First-principles data

[WC] PdAuAg6 (space group P4/mmm), -2.4% biaxial strain in the (001) plane: N(E) within ~0.2 eV of E_F = 0.213 states/eV per atom